DFT results

- ZrPd₂Cu (I4/mmm): SevenNet-l3i5 (machine-learned potential) bulk modulus 154 GPa
- BaSr2MgAs2O (I4mm), on the lattice of BaSr2MgSb2O: r2SCAN electron effective mass 0.12 electron masses
- IrPtRh₄Ni₂Al₈ (Imm2), [001] axis strained uniaxially by -1.5%: PBEsol theoretical band gap 0.0 eV
- MnCr₂TiSe₆ (R3): r2SCAN formation energy -0.9 eV per atom
- TiP (I4₁md): SOGGA11 density of states within about 0.2 eV of the Fermi level 0.944 states/eV per atom, mean Fermi velocity 1.823 10⁵ m/s, spin polarisation near the Fermi level 3.03 %, largest spin moment on one atom 0.305 μB
- SrNiSb2O6 (R3), on the lattice of SrPdSb2O6: HSE06 magnetic moment 0.2 μB per atom
- PbHfSe₃ (Pm3̄m): PBEsol bulk modulus 72 GPa
- PbMgSSe (R3m), pressurized to 6 GPa: HSE06 theoretical smallest direct gap 1.343 eV